Computed values

[HISS] RuIn3 (Pnma): density of states within about 0.4 eV of the Fermi level = 0.249 states/eV per atom
[r²SCAN] TaZr3N2 (Cmcm, no. 63), neutral O_i center, 24-atom simulation cell: density of states within about 0.4 eV of the Fermi level = 0.416 states/eV per atom
[PBEsol] CuPd2Ca2 (C2/m, no. 12), Ni_Pd center, 1-in-12 replacement (remark: doubtful: it relaxed to a cell whose proportions differ from the given one's by over 8%): density of states within about 0.4 eV of the Fermi level = 0.385 states/eV per atom
[PBEsol] Sn3La5O (Fmmm, no. 69), F_O center, 1-in-4 replacement: density of states within about 0.4 eV of the Fermi level = 0.872 states/eV per atom
[optPBE-vdW] Mo3TiHf2N6 (P1, no. 1): density of states within about 0.4 eV of the Fermi level = 0.316 states/eV per atom
[HSE06] NiBa3O5 (I4/mcm, no. 140), S_O center (next to 6 Ba), 1-in-20 replacement: density of states within about 0.4 eV of the Fermi level = 0.075 states/eV per atom, spin polarisation near the Fermi level = -42.47 %, net spin moment of the cell = 16 μB, largest spin moment on one atom = 2.109 μB
[r²SCAN] gamma′-Co3Ta (remark: doubtful: a missing or small moment may come from starting with too little spin, or none): density of states within about 0.4 eV of the Fermi level = 0.809 states/eV per atom
[PBEsol] Ga5Au3La2 (P-4m2, no. 115), neutral La_Ga center (site 1 of 4), 30-atom simulation cell: density of states within about 0.4 eV of the Fermi level = 0.444 states/eV per atom
[PBEsol] Sn4AgPd (P4/mmm, no. 123), Pb_Sn center, 1-in-16 replacement (remark: doubtful): density of states within about 0.4 eV of the Fermi level = 0.464 states/eV per atom
[N12] Ca4Zn3Cd (Fmmm): density of states within about 0.4 eV of the Fermi level = 0.695 states/eV per atom
[r²SCAN] SnNiSrGe2 (I4mm, no. 107), neutral v_Sr center, 25-atom simulation cell: density of states within about 0.4 eV of the Fermi level = 0.388 states/eV per atom
[r²SCAN] Ag2Zr (I4/mmm, no. 139), Ti_Zr center, 1-in-9 replacement: density of states within about 0.4 eV of the Fermi level = 0.430 states/eV per atom, spin polarisation near the Fermi level = -7.05 %, net spin moment of the cell = 1.966 μB, largest spin moment on one atom = 1.158 μB
[HSE12] Al3Ni4Hf (R-3m, no. 166), neutral v_Ni center (next to 5 Al, 3 Hf and 6 Ni), 32-atom simulation cell: density of states within about 0.4 eV of the Fermi level = 0.341 states/eV per atom
[PBEsol] Ga2AgAu7Sb2 (I4/mmm, no. 139), neutral v_Sb center, 24-atom simulation cell: density of states within about 0.4 eV of the Fermi level = 0.367 states/eV per atom
[r²SCAN] C16 CuAl2, vanadium substituting for Cu, 25% V doping: density of states within about 0.4 eV of the Fermi level = 0.491 states/eV per atom
[r2SCAN+SOC] Co3U2Si (P63/mmc, no. 194): density of states within about 0.4 eV of the Fermi level = 1.122 states/eV per atom, largest spin moment on one atom = 0.862 μB, largest orbital moment on one atom, in size = 0.303 μB